DFT results

the third intermediate in the aqueous oxidation of the Si-Si bond of SiF3-SiH3 (a cluster model of silicon) by HO2⁻, 3 further explicit waters, etchant at 1 mol/L, multistep oxidation; at this point: adduct by ωB97M-V/SMD//B3LYP-D4 => IAO-derived partial atomic charge on the Si being displaced 0.27 e, bond order (Wiberg) of the new Si–O linkage 0.55